Simulation summary

With PBE, we obtain for a FeCrTe2(10-10) slab (P-3m1, No. 164) (film thickness 6.9 Å) (remark: doubtful: it includes the strain energy of another functional's geometry) a surface energy of 0.50 J/m2.